DFT results

- BaRh2Sn in R-3m: PBEsol density of states N(E) averaged over approximately EF ± 0.2 eV 0.710 states/eV per atom, mean Fermi velocity ⟨vF⟩ 4.315 10⁵ m/s